Al2BiO6Y (Cm, no. 8) was studied in r²SCAN, where its effective mass of electrons equals 0.55 mₑ.
Within MS-PBEl, C2SiTi (P-4m2, no. 115) is found to have an effective mass of electrons of 0.45 mₑ.
S2Te (C2, no. 5) was studied in rev-vdW-DF2 (remark: doubtful: it relaxed to a cell whose proportions differ from the given one's by over 8%), where its effective mass of electrons equals 0.59 mₑ.
Within r²SCAN, GePSbZn (I2_12_12_1, no. 24) (remark: doubtful) is found to have an effective mass of electrons of 0.05 mₑ.
An atomically thin sheet of Br6Ca2Hg (C2/m, no. 12) (N = 2 layers) was studied in HSE12s+SOC, where its effective mass of electrons equals 0.54 mₑ.
CaSnTeO6 (P312) was studied in r²SCAN, where its effective mass of electrons equals 0.43 mₑ.
Within r²SCAN, Y4Cd2MgZnAs4O4 (I-42m) is found to have an effective mass of electrons of 1.05 mₑ.
Within vdW-DF2, Ag2F8PdSn (P-1, no. 2) is found to have an effective mass of electrons of 0.93 mₑ.